Simulation summary

Calculations on NiBN2 (P-6m2) with DFT (PBE) yield a density of states at the Fermi level of 0.386 states/eV per atom.